DFT results

Formula	Case	Functional	Remark	Core-electron binding energy shift ΔCEBE of O 1s from the O mean in the defect-free film [eV]
glassy InGaZnO4	O atom (neighbours Ga at 1.85 Å (which has 5 O), In at 2.08 Å (4 O), In at 2.10 Å (6 O); 3.79 Å from the defect) at an O vacancy (charge 0; the missing O was bonded to 3 In and 1 Ga; nearest metals In at 1.9 Å, In at 2.0 Å, In at 2.5 Å, Ga at 2.5 Å and Ga at 2.9 Å)	LAK ΔSCF on r2SCAN geometries	not checked against measurements; a learned potential made the glass	-0.22